Calculated properties

HSE06 on r²SCAN geometries predicts that a Zn atom (neighbours O at 1.92, 1.99 and 1.99 Å; H at 1.78 Å; nearest metal Zn at 2.83 Å; 1.78 Å from the defect) at interstitial H (charge 0; as H on metal; nearest metals Zn at 1.6 Å, Zn at 1.8 Å, In at 2.7 Å, Zn at 2.9 Å and Zn at 2.9 Å) in a-InZnO (In:Zn = 1:5) (remark: a learned potential made the glass; the structure isn't a minimum in HSE06; this form is never the stable one in HSE06) has an atomic s spin population ρ$_{s}$ in the PAW sphere of -0.005 electrons, a p spin population ρ$_{p}$ inside the atom's PAW sphere of 0.013 electrons and a spin-up minus spin-down d occupation in the atom's PAW sphere of 0.030 electrons.
B2GP-PLYP-D3(BJ)//ωB97X-D3(BJ) predicts that gaseous GeH2(PMe3) (name: dihydrido(trimethylphosphine)germanium) (remark: not checked against measurements) has a vertical IP of 7.52 eV and an adiabatic IP of 6.73 eV.
LAK on r²SCAN geometries gives the P42/mnm phase of SnO$_{2}$ containing 1.7×10²¹ hafnium atoms per cm³ in place of 6.25% of its tin atoms (periodic charge-neutral doping, pristine r2SCAN lattice constants, SOC not included) (remark: not checked against measurements) an rms electron–defect scattering matrix element of the dopant multiplied by supercell volume Ω, for q = 0.82 Å⁻¹ at 1.90 eV from the conduction band edge of 46 eV Å³.
r2SCAN meta-GGA predicts that the D023 Al3Zr(114) / 7 atomic planes of Ta-terminated rock-salt TaN(111) / D023 Al3Zr(114) junction (lowest layer named first, shared in-plane supercell holding 1:7:1 surface cells, peak strain 3.5%, angle between close-packed rows across the lower interface 26°, across the upper 26°, metal on both sides oriented alike) (remark: an idealized interface) has an interplanar spacing across the interface between TaN and the upper Al$_{3}$Zr of 2.39 Å, a nearest-neighbour N–Al spacing (minimum) between the TaN and the overlying Al$_{3}$Zr of 3.50 Å, a nearest-neighbour Ta–Al spacing (minimum) between the TaN and the overlying Al$_{3}$Zr of 2.64 Å and a nearest-neighbour Ta–Zr spacing (minimum) between the TaN and the overlying Al$_{3}$Zr of 2.87 Å.